First-principles data

compound	symmetry	case	functional	remark	substitution energy [eV]
ordered ZnS0.2Te0.8	Cm	In substituting for Zn (next to 4 Te), 1/25 substitution	PET-OMat-S (machine-learned potential)	-	0.70
LaFeAl4	Pmma	Pb substituting for Al (next to 6 Al, 2 Fe and 4 La), 1/16 substitution	optPBE-vdW	doubtful: it includes the strain energy of another functional's geometry	0.74
In3Ga2AlSb6	P-4m2	Cd substituting for Ga, 1/4 substitution	r²SCAN+SOC	doubtful: it includes the strain energy of another functional's geometry	0.54
AuSiAs	P1	Sn substituting for Si (site 2 of 2), 1/12 substitution	HSE06	-	0.34
SrRhCoSi2	I-4m2	Ge substituting for Si, 1/10 substitution	rVV10	doubtful: it includes the strain energy of another functional's geometry	0.28
Sc4Ru2ZnGa	R-3m	Ag substituting for Zn, 1 in 4	SG4	doubtful: it includes the strain energy of another functional's geometry	0.25
TaIrSi	Pnma	Sc substituting for Ta, 1/8 substitution	TM	doubtful: it includes the strain energy of another functional's geometry	-0.70
Au3Cu13	Amm2	Pt substituting for Au (next to 2 Au and 10 Cu), 1/6 substitution	BEEF-vdW	doubtful: it includes the strain energy of another functional's geometry	-0.47
RuIr3Si2	Pmc21	Au substituting for Ir (next to 6 Ir, 2 Ru and 5 Si), 1 in 12	r2SCAN	-	1.39
AgMnTiS4	Imma	Zr substituting for Ti, 1 in 4	PBEsol	-	-0.52
CuBC4N4	P-43m	Cl substituting for Cu, 1/4 substitution	r²SCAN+SOC	-	3.34
Mg2SiO4	Fd-3m	Hf substituting for Mg, 1/8 substitution	LDA	doubtful: it includes the strain energy of another functional's geometry	3.15
CoCuF6	C2/m	Ag substituting for Cu, 1/4 substitution	r²SCAN+rVV10	doubtful: the cells may be in different spin or electronic states, so their differences needn't come from the stated change	1.67
MnHgTe2	R-3m	Al substituting for Hg, 1/7 substitution	LDA	doubtful: it includes the strain energy of another functional's geometry	0.45
Rh3Ni2CuAl6	C2/m	Ru substituting for Rh (site 1 of 2), 1/9 substitution	PET-OMAD-S (machine-learned potential)	-	0.60
TiPd4Al3	R-3m	Ge substituting for Al (site 1 of 2), 1/12 substitution	PBEsol	-	1.36
Sc2AgAl2	P4/mbm	Au substituting for Ag, 1/6 substitution	HSE06	-	-1.18
TiTa3Co7Cu	P3m1	Ir substituting for Co (next to 6 Co), 1/21 substitution	r²SCAN+rVV10	doubtful: it includes the strain energy of another functional's geometry	-0.70
SbBO3	-	Zn substituting for Sb in a sheet, 1/6 substitution	r2SCAN	-	1.76
Sr3Ni4Sb4	I-42m	La substituting for Sr, 1/9 substitution	r2SCAN	-	-0.29
Sc5Ge3	P63/mcm	Hf substituting for Sc (8-fold site), 1/20 substitution	HSE06	doubtful: it includes the strain energy of another functional's geometry	0.52
cubic Laves phase TiCo2	-	Au substituting for Co, 1/16 substitution	r2SCAN	doubtful: it includes the strain energy of another functional's geometry	-0.87
BiAsSe	Pnma	Sn substituting for As, 1/8 substitution	optB86b-vdW	doubtful: it includes the strain energy of another functional's geometry	0.20
PdCu3N	Pm-3m	S substituting for N, 1 in 8	PBEsol	-	1.27
YHfZn2	P4/mmm	Cd substituting for Zn, 1/16 substitution	MACE-MPA-0 (machine-learned potential)	-	0.40
CrIr3	Pm-3m	Ru substituting for Ir, 1/24 substitution	r2SCAN	doubtful: it includes the strain energy of another functional's geometry	0.40
HfFe5	F-43m	Cu substituting for Fe (16-fold site), 1/20 substitution	r2SCAN	-	1.06
Sc2IrCu	Fm-3m	W substituting for Sc, 1 in 16	r²SCAN+SOC	-	2.39
BaHf2O5	C2/m	S substituting for O (site 5 of 8), 1/30 substitution	r²SCAN+D3(BJ)-ATM	doubtful: it includes the strain energy of another functional's geometry	3.02
HfTi7C2N2	Pmm2	F substituting for N (next to 2 Hf and 4 Ti), 1 in 6	SevenNet-0 (machine-learned potential)	-	1.34
orthorhombic perovskite LaScO3	-	Cd substituting for Sc, 1/8 substitution	vdW-DF-cx	doubtful: it includes the strain energy of another functional's geometry	8.48
ordered ZnS0.25Te0.75	Amm2	Se substituting for Te (site 1 of 2), 1/12 substitution	r²SCAN+SOC	doubtful: it includes the strain energy of another functional's geometry	-0.57